Simulation summary

| formula | case | functional | remark | result |
|---|---|---|---|---|
| CH₃C(ads) → CH₂C(ads) + H(ads) on Al₃Sc(111) with mixed Al/Sc termination | - | harmonic transition-state theory on optB88-vdW//rev-vdW-DF2 | the same calculation in rev-vdW-DF2 missed its lab check on barriers | log10(kf/s⁻¹) at 200 °C 7.5; log10(kf/s⁻¹) at 300 °C 8.5; log10(kf/s⁻¹) at 400 °C 9.2; log10 kb (s⁻¹ per site, unit coverages) at 300 °C 6.2 |
| CH₂CHCCH* dissociation to CHCHCCH* + H* on Si-terminated IrSi(011) (cell axes ordered b < a < c) | - | harmonic transition-state theory on optB88-vdW//rev-vdW-DF2 | the same calculation in rev-vdW-DF2 missed its lab check on barriers | log10(kf/s⁻¹) at 200 °C 6.6; log10(kf/s⁻¹) at 300 °C 7.7; log10(kf/s⁻¹) at 400 °C 8.5; log10 kb (s⁻¹ per site, unit coverages) at 300 °C 7.5; reactive sticking coefficient at 300 °C (log10) 0.0 |
| elementary step Ni(CH₂CHCH₂)* + * → Ni* + CH₂CHCH₂* on NiSi(111) (Ni/Si termination) | - | harmonic transition-state theory on rev-vdW-DF2 | this method missed its lab check on barriers; the saddle has no imaginary mode on a rigid slab | log10(kf/s⁻¹) at 200 °C 2.8; log10(kf/s⁻¹) at 300 °C 4.4; log10(kf/s⁻¹) at 400 °C 5.6; log10 kb (s⁻¹ per site, unit coverages) at 300 °C 0.3 |
| AlFI₂(ads) → AlFI(ads) + I(ads) on CoAl(110) with mixed Al/Co termination | - | harmonic transition-state theory on optB88-vdW//rev-vdW-DF2 | the same calculation in rev-vdW-DF2 missed its lab check on barriers; an adsorbate has partly split | log10(kf/s⁻¹) at 200 °C 11.2; log10(kf/s⁻¹) at 300 °C 11.4; log10(kf/s⁻¹) at 400 °C 11.6 |
| reaction Rh(Cp)* + H* → Rh* + CpH* on Rh(211) | - | harmonic transition-state theory on optB88-vdW//rev-vdW-DF2 | the same calculation in rev-vdW-DF2 missed its lab check on barriers; only an estimate, as no saddle converged | log10 k_fwd (s⁻¹ per site, unit coverages) at 200 °C 3.4; log10 k_fwd (s⁻¹ per site, unit coverages) at 300 °C 5.0; log10 k_fwd (s⁻¹ per site, unit coverages) at 400 °C 6.2; log10 kb (s⁻¹ per site, unit coverages) at 300 °C 9.2 |
| reaction Al(dmap)Cl* → Al(dmap)* + Cl* on Al/Ni-terminated NiAl(110) | dmap: 1-dimethylamino-2-propoxide | harmonic transition-state theory on r²SCAN+rVV10//rev-vdW-DF2 | the same calculation in rev-vdW-DF2 missed its lab check on barriers | log10(kf/s⁻¹) at 200 °C 4.9; log10(kf/s⁻¹) at 300 °C 6.3; log10(kf/s⁻¹) at 400 °C 7.3 |
| *Al(Me-amd)Cl → *Al(Me-amd) + *Cl on RhAl(110) (Al/Rh termination) | Me-amd: N,N'-dimethylacetamidinate | harmonic transition-state theory on rev-vdW-DF2 | this method missed its lab check on barriers | log10(kf/s⁻¹) at 200 °C 10.5; log10(kf/s⁻¹) at 300 °C 11.1; log10(kf/s⁻¹) at 400 °C 11.6; log10 kb (s⁻¹ per site, unit coverages) at 300 °C 10.4 |
| step in which adsorbed TaF₅ and adsorbed AlH₃ react to give adsorbed AlH₃F and adsorbed TaF₄ on Al-terminated Al₃Ta(110) | - | harmonic transition-state theory on optB88-vdW//rev-vdW-DF2 | the same calculation in rev-vdW-DF2 missed its lab check on barriers | log10 k_fwd (s⁻¹ per site, unit coverages) at 200 °C 9.2; log10 k_fwd (s⁻¹ per site, unit coverages) at 300 °C 9.9; log10 k_fwd (s⁻¹ per site, unit coverages) at 400 °C 10.4; log10 kb (s⁻¹ per site, unit coverages) at 300 °C 8.3 |